Computed values

compound	space group	system	theory	result
PdNi₇ intermetallic	P2/m, #10	-	GGA-PBEsol	electronic DOS in a window of about ±0.2 eV centered on the Fermi energy 1.651 states/eV per atom; spin polarization near EF -78.73 %; maximum local spin moment 0.675 Bohr magnetons
NiLaBN	P4/nmm, #129	(110) plane strained biaxially by +2.4%	GGA-PBEsol	electronic DOS in a window of about ±0.2 eV centered on the Fermi energy 0.451 states/eV per atom; energy relative to the unstrained structure 13.09 meV/atom; average in-plane normal stress (+ tensile, − compressive) 6.758 GPa